{"formula": "BiSbTe3", "sg": "C2/m", "case": "sheet, 2 layers", "xc": "PBE+D3(BJ)", "mean NN distance [Å]": 3.034, "z_max − z_min of the atomic positions [Å]": 17.58, "average spacing between adjacent layers [Å]": 10.11}
{"formula": "Cu2NiO4", "sg": "Imma, orthorhombic", "xc": "PBE", "theoretical band gap Eg [eV]": 0.00}
{"formula": "BiSbSTe2", "sg": "Pm, monoclinic", "xc": "PBEsol", "Debye temperature (elastic) [K]": 170.9}
{"formula": "wurtzite AlP", "sg": "P63mc, hexagonal", "xc": "PBEsol", "atomic volume [Å³/atom]": 20.5}
{"formula": "Rb2IrF6", "sg": "P-3m1, trigonal", "case": "neutral native iridium interstitial (Ir_i), 27-atom supercell", "xc": "PBE", "total magnetization of the cell [μ_B]": 3.984, "maximum local spin moment [μ_B]": 0.762}
{"formula": "Hf2S3Se", "sg": "P3m1", "case": "P substituting for S (site 3 of 3), 1 in 12", "xc": "r²SCAN", "remark": "doubtful: it includes the strain energy of another functional's geometry", "energy of substitution [eV]": 2.74}
{"formula": "SnSi2CGe2(100)", "sg": "Imm2, orthorhombic", "case": "7.2 Å slab", "xc": "PBEsol", "electronic DOS in a window of about ±0.2 eV centered on the Fermi energy [states/eV per atom]": 0.276}
{"formula": "Pt8In2As", "sg": "P4/mmm, tetragonal", "case": "indium-site gallium (Ga_In), 1 of 8 replaced", "xc": "r²SCAN", "energy of substitution [eV]": 0.09}
{"formula": "WTe2", "case": "tungsten-site indium (In_W) in a sheet, dopant: In, 25%", "xc": "r²SCAN", "theoretical energy gap between occupied and unoccupied states [eV]": 0.000}
{"formula": "Na3Sn(100)", "sg": "I4/mmm, tetragonal", "case": "4.8 Å slab", "xc": "r2SCAN+SOC", "remark": "doubtful: it includes the strain energy of another functional's geometry", "surface energy per unit area [J/m2]": 0.27}
{"formula": "Pb2ZrTiO6", "sg": "Pm", "case": "neutral Ti interstitial, 30-atom cell", "xc": "PBEsol", "maximum host-atom displacement [Å]": 0.915}
{"formula": "ZnSiP2(11-20)", "sg": "P3m1, trigonal", "case": "3.7 Å slab", "xc": "PBE+D3(BJ)", "remark": "doubtful: it includes the strain energy of another functional's geometry", "surface energy per unit area [J/m2]": 0.68}
{"formula": "ZrSiO4", "case": "(001)-oriented slab, ≈8-Å-thick layer", "xc": "PBEsol", "CBM depth below vacuum [eV]": 3.32}
{"formula": "NaBiF4", "sg": "R-3m", "case": "(11-20) surface, 4.1 Å film", "xc": "PBE", "theoretical lowest direct bandgap [eV]": 4.403}
{"formula": "K2TiF6", "sg": "P-3m1, trigonal", "measured": "a = 5.72, c = 4.66 Å (J1_13 type), density 2.992 g/cm³ (293 K)", "xc": "r²SCAN", "lattice parameter along the a axis [Å]": 5.701, "unit-cell parameter c [Å]": 4.603, "theoretical density [g/cm3]": 3.077, "mean NN distance [Å]": 2.076, "shortest interatomic contact [Å]": 1.873}
{"formula": "CuAu-ordered Al0.5Ga0.5N", "case": "nitrogen-site carbon (C_N), 1 of 16 replaced", "xc": "LDA", "remark": "doubtful", "total magnetization of the cell [μ_B]": 0.369, "maximum local spin moment [μ_B]": 0.085}